Within r2SCAN, Cu12Au3Zn intermetallic (No. 123) is found to have an Im ε_inter at ħω = 0.5 eV of 74, an Im ε_inter at ħω = 0.75 eV of 21, an Im ε_inter at ħω = 1 eV of 8.9, an Im ε_inter at ħω = 1.25 eV of 4.3, an Im ε_inter at ħω = 1.5 eV of 2.5 and an Im ε_inter at ħω = 2 eV of 6.7.
Within r2SCAN, Sr2Pt5Ga4 intermetallic (No. 69) is found to have an Im ε_inter at ħω = 0.5 eV of 102, an Im ε_inter at ħω = 0.75 eV of 60, an Im ε_inter at ħω = 1 eV of 37, an Im ε_inter at ħω = 1.25 eV of 24, an Im ε_inter at ħω = 1.5 eV of 19 and an Im ε_inter at ħω = 2 eV of 11.
Ca2IrAu3Ga4 intermetallic (No. 115) was studied in r2SCAN, where its Im ε_inter at ħω = 3 eV equals 7.4 and its Im ε_inter at ħω = 5 eV equals 6.4.
Within r2SCAN, MgHf3 intermetallic (No. 139) is found to have an Im ε_inter at ħω = 0.5 eV of 79, an Im ε_inter at ħω = 0.75 eV of 60, an Im ε_inter at ħω = 1 eV of 51, an Im ε_inter at ħω = 1.25 eV of 38, an Im ε_inter at ħω = 1.5 eV of 31 and an Im ε_inter at ħω = 2 eV of 21.
Within r2SCAN, Sc4Ni3 intermetallic (No. 12) is found to have an Im ε_inter at ħω = 3 eV of 13 and an Im ε_inter at ħω = 5 eV of 6.4.
LaRuGeSi2 (No. 107) was studied in r2SCAN, where its Im ε_inter at ħω = 0.5 eV equals 16, its Im ε_inter at ħω = 0.75 eV equals 24, its Im ε_inter at ħω = 1 eV equals 43, its Im ε_inter at ħω = 1.25 eV equals 24, its Im ε_inter at ħω = 1.5 eV equals 33 and its Im ε_inter at ħω = 2 eV equals 24.
Within r2SCAN, WNi4Ru intermetallic (No. 216) is found to have an Im ε_inter at ħω = 0.5 eV of 160, an Im ε_inter at ħω = 0.75 eV of 88, an Im ε_inter at ħω = 1 eV of 51, an Im ε_inter at ħω = 1.25 eV of 55, an Im ε_inter at ħω = 1.5 eV of 58 and an Im ε_inter at ħω = 2 eV of 36.
Within r2SCAN, LaBi2O6 (lanthanum bismuth oxide) (No. 162) is found to have an Im ε_inter at ħω = 0.5 eV of 0.03, an Im ε_inter at ħω = 0.75 eV of 1.5, an Im ε_inter at ħω = 1 eV of 1.2, an Im ε_inter at ħω = 1.25 eV of 0.23, an Im ε_inter at ħω = 1.5 eV of 0.01 and an Im ε_inter at ħω = 2 eV of 0.00.